First-principles data

CuPtSc$_{3}$ [P2/m, no. 10], (1+1) SL
functional: DFT (PBEsol)
K$_{0}$: 95 GPa

AgAuIn$_{4}$ [P4/mbm, no. 127], (2+2) SL
functional: PET-MAD-S 1.6 (machine-learned potential)
K$_{0}$: 56 GPa

Al$_{2}$Be$_{8}$CoIr [P-4m2, no. 115], (1+1) SL
functional: DFT (PBEsol)
K$_{0}$: 174 GPa

B$_{2}$In [P6/mmm, no. 191]
functional: DFT-LDA
K$_{0}$: 129 GPa